We ran BEEF-vdW on rhombohedral La1 Lu1 Mg1 O6 Si1 [R3, no. 146] and found that its formation enthalpy is -3.16 eV/atom.
When tetragonal Co1 Ni2 Pt1 Si2 [P4mm, no. 99] (on the lattice of PtPdNi2Si2) is calculated with MVS, the near-Fermi-level density of states (DOS, window half-width ≈ 0.2 eV) is 0.456 states/eV per atom, the near-E<sub>F</sub> spin polarization is -63.94 % and the maximum local spin moment is 1.288 Bohr magnetons.
We ran PBEsol on K2Ag2Cd2SeS3 [P1] and found that its formation enthalpy is -0.65 eV/atom.
When trigonal Hf2 S1 Se2 Te1 [P3m1, no. 156] is calculated with rev-vdW-DF2, the lowest zone-center optical phonon frequency (negative if imaginary) is 32.72 cm^-1.
When orthorhombic ordered MnAl<sub>0.5</sub>In<sub>1.5</sub> [Fmmm, no. 69] is calculated with AM05 (remark: doubtful: it includes the strain energy of another functional's geometry), the formation energy referenced to the P4/mmm phases of MnAl<sub>2</sub> and MnIn<sub>2</sub> is 50.34 meV atom⁻¹.
When rhombohedral Bi2 Lu1 Na1 O6 [R3, no. 146] is calculated with HSE06, the formation enthalpy is -1.75 eV/atom.
We ran WC on tetragonal Ga1 Mn1 Sn1 [I4mm, no. 107] (remark: not the ground state) and found that its near-Fermi-level density of states (DOS, window half-width ≈ 0.2 eV) is 0.693 states/eV per atom, its mean carrier speed at the Fermi energy is 3.320 10⁵ m/s, its near-E<sub>F</sub> spin polarization is -13.32 % and its maximum local spin moment is 1.642 Bohr magnetons.
We ran PET-OMAD-S (machine-learned potential) on CdIn2S4 [I-4] and found that its elastic stiffness coefficient c<sub>44</sub> is 24.11 GPa, its Hill-averaged Poisson ratio is 0.262, its longitudinal wave velocity of the polycrystalline aggregate is 3.427 km s⁻¹, its polycrystalline shear wave velocity is 1.946 km s⁻¹ and its Θ<sub>D</sub> (elastic) is 219.4 K. Measurements on CdIn2S4 (Fd-3m) find a Debye temperature of 480 K (200 K, calorimetric, effective value from heat capacity at this temperature).
We ran TASK on rhombohedral Al1 As1 Cd1 S1 [R3m, no. 160] and found that its directionally averaged hole effective mass (harmonic mean) is 0.344 m_e.
We ran PET-MAD-S 1.6+D3(BJ) (machine-learned potential) on CuAu-ordered copper indium sulfide (-0.5% biaxial strain in the (001) plane) and found that its strain energy E<sub>s</sub> is 0.225 meV atom⁻¹ and its average in-plane stress (tensile positive) is -0.346 GPa.
When zinc blende Si<sub>0.5</sub>Ge<sub>0.5</sub> is calculated with PBEsol, the calculated VBM–CBM gap is 0.46 eV. In the lab, Si0.5Ge0.5 (alloy, amorphous) shows an optical gap of 1.45 eV (film, hydrogenated a-Si,Ge:H, about 50 at.% Ge, glow discharge, Tauc plot).
When Hg2Zn3S5 [R3m] (-1% uniaxial strain along [11-20]) is calculated with PBE0, the calculated minimum direct band gap is 2.213 eV, the strain energy E<sub>s</sub> is 0.471 meV atom⁻¹ and the uniaxial stress σ (positive in tension) is -0.682 GPa.
We ran r2SCAN on Ca4Sc2Ga4O13 [I-42m] and found that its calculated density is 3.227 g/cm³, its average nearest-neighbor distance is 1.945 angstrom, its a-axis lattice constant is 9.176 angstrom, its unit-cell parameter c is 9.009 angstrom, its average distance between Sc and its 4 nearest neighbours is 1.969 angstrom and its average distance between Ga and its 4 nearest neighbours is 1.843 angstrom.
We ran r2SCAN on Ag2HgSnS2TeSe [P1] and found that its calculated density is 6.078 g/cm³, its average nearest-neighbor distance is 2.539 angstrom, its a-axis lattice constant is 5.961 angstrom, its unit-cell edge length b is 5.998 angstrom, its unit-cell parameter c is 7.434 angstrom and its average distance between Se and its 4 nearest neighbours is 2.660 angstrom.
When rhombohedral O6 Sc2 Sn1 Zn1 [R3, no. 146] is calculated with PBEsol, the calculated VBM–CBM gap is 3.05 eV.
When monoclinic In1 K2 O4 Sc1 [P2/m, no. 10] is calculated with r²SCAN+D3(BJ), the lowest zone-center optical phonon frequency (negative if imaginary) is 117.0 cm^-1, the average high-frequency dielectric constant is 3.596 and the n<sub>∞</sub> (orientational average) is 1.896.